DFT results

TiMo3Ru4 in P-6m2, no. 187
functional: MACE-MPA-0 (machine-learned potential)
B0: 228 GPa